DFT results

Formula & System & Method & Remark & Infrared intensity (per cell, field normal to the surface) [km/mol] \\
\hline
(101)-oriented alpha-cristobalite SiO$_{2}$ with 4.9 Q3 Si-OH surface sites per nm² & band of the Si-O stretch of OH bonded to Ru and Si (one mode per cell) at the reacting site after the step O-Ru(C5H5)* + HCOOH → O-Ru(O2CH)* + CpH (earlier: RuCp2 binds at O-H and loses Cp as CpH), 1.6 nm² cell & rev-vdW-DF2 & not checked against measurements; the product may have lower forms; less sure, as it couples to atoms that were held & 16 \\
H-terminated Si(110) (apart from the reaction site) & band of the symmetric B-Cl stretch of Cl bonded to B (mixed with the motion of the slab's own bonds; Si-B stretch of B bonded to two Cl and Si; the lower in wavenumber of 2 such; one mode per cell) at the reacting site after the step BCl3(g) → BCl2* + Cl* (at two bonded surface atoms (bare Si and bare Si)), 1.3 nm² cell & GGA-PBEsol & not checked against measurements; the product may have lower forms; less sure, as it couples to atoms that were held & 1.1 \\
clean Mo(110) surface & band of the antisymmetric C-H stretch of CH2 bonded to C and three Mo (one mode per cell) at the reacting site after the step ZnEt2 → ZnEt* + Et*, 1.1 nm² cell & GGA-PBEsol & not checked against measurements; the product may have lower forms & 0.0 \\
β-Si$_{3}$N$_{4}$(0001) with OH and NH coverages of 6.0 and 6.0 nm⁻² & band of the antisymmetric Si-O stretch of O bonded to two Si (one mode per cell) at the reacting site after the step O-H* + SiMe3(NMe2) → O-SiMe3* + HNMe2, 1.5 nm² cell & r2SCAN+rVV10 & not checked against measurements; the product may have lower forms & 250 \\
clean Ru(0001) surface & band of the umbrella of CH3 bonded to C (2 modes per cell) at the reacting site before the step ZnEt* → Zn* + Et* (earlier: ZnEt2 dissociates at its bond to Et), 1.0 nm² cell & GGA-PBEsol & not checked against measurements & 2.8 \\
hydroxylated α-Al2O3(0001), with 15.3 bridging OH per nm² & band of the O-H stretch of hydrogen-bonded OH bonded to two Al (the lower in wavenumber of 2 such; one mode per cell) at the reacting site after the step O-H* + SiPh(OMe)3 → O-SiPh(OMe)2* + MeOH, 1.4 nm² cell & r2SCAN+rVV10 & not checked against measurements; the product may have lower forms & 180 \\
hydroxylated ($\bar{1}$11) face of monoclinic-phase HfO$_{2}$ with singly coordinated OH at 2.3 nm⁻² and bridging OH at 2.3 nm⁻² & band of the bend of OH bonded to Hf and Zr (the higher in wavenumber of 2 such; one mode per cell) at the reacting site after the step O-H* + ZrCl4 → O-ZrCl3* + HCl, 1.3 nm² cell & r2SCAN+rVV10 & not checked against measurements; the product may have lower forms & 68 \\